First-principles data

Q: What does HSE06 at r2SCAN's lattice give for the vacancy-nitrogen pair (V_In–N_O) in monoclinic IGZO (InGaZnO4) (P2/m) (Ga and Zn ordered in rows, charge +2, C1 symmetry, local vibrational mode: the highest of 3) (remark: its lab check passed, but had no case like this)?
A: The mode frequency (harmonic) is 1382 cm⁻¹.

Q: What does rev-vdW-DF2 give for the band of the rock of GeH3 bonded to Ge (4 modes per cell) at the reacting site after the step Ge2H6(g) → GeH3* + GeH3* (at neighbouring atoms of two dimers in one row (bare Ge and bare Ge)) on otherwise H-covered Si(001)-2×1 (2.4 nm² cell) (remark: the product may have lower forms)?
A: The harmonic freq. (intensity-weighted avg.) is 441 cm⁻¹.

Task: estimate the r2SCAN+rVV10 result for the band of the bend of OH bonded to two Hf (the lower in wavenumber of 2 such; one mode per cell) at the reacting site after the step O-H* + O-HfCl3* → (O)2HfCl2* + HCl (earlier: HfCl4 binds at O-H and loses Cl as HCl) on hydroxyl-terminated monoclinic HfO2(-111) with 2.3 terminal and 2.3 bridged OH per nm² (in-plane cell area of 1.3 nm²) (remark: such values missed their lab check in r2SCAN+rVV10; the product may have lower forms).
Answer: harmonic normal-mode frequency 908 cm⁻¹ and ν̃_harm with H replaced by ²H 657 cm⁻¹

Q: What does GGA-PBEsol give for the band of the antisymmetric C-H stretch of CH3 bonded to Si (6 modes per cell) at the reacting site after the step O-H* + SiMe3(NMe2) → O-SiMe3* + HNMe2 on (-111) facet of monoclinic ZrO2 hydroxylated to 4.5 bridging OH sites per nm² (in-plane cell area of 1.3 nm²) (remark: such values missed their lab check in r2SCAN+rVV10; the product may have lower forms)?
A: The harmonic freq. (intensity-weighted avg.) is 3031 cm⁻¹.

Task: estimate the HSE result for the chlorine-carbon pair (Cl_S–C_S) in 2H-molybdenum disulphide (2H polytype, at the measured lattice, charge -1, C3v symmetry, local vibrational mode: the highest of 2, 2-fold degenerate).
Answer: mode frequency (harmonic) 651 cm⁻¹

Q: What does r²SCAN give for hydrogen at an interstitial site (H_i) in cadmium telluride (CdTe) (charge -1, C2v symmetry, local vibrational mode: the highest of 3, an asymmetric Cd-H-Cd stretch)?
A: The mode frequency (harmonic) is 1125 cm⁻¹, the harmonic vibrational frequency (64-site supercell, single k-point) is 1134 cm⁻¹ and the harmonic frequency with the defect's H replaced by D is 797 cm⁻¹.

Task: estimate the PBEsol at r2SCAN's lattice result for the lithium-carbon pair (Li_i–C_Si) in α-quartz silicon dioxide (charge -1, C1 symmetry, local vibrational mode: the highest of 3, mainly a stretch of O-C) (remark: its lab check passed, but had no case like this).
Answer: mode frequency (harmonic) 1269 cm⁻¹

Task: estimate the RPBE at r2SCAN's lattice result for the vacancy-silicon pair (V_Y–Si_Y) in cubic yttria (charge -2, C1 symmetry, local vibrational mode: the 3rd highest of 4, mainly a stretch of O-Si) (remark: its lab check passed, but had no case like this).
Answer: mode frequency (harmonic) 740 cm⁻¹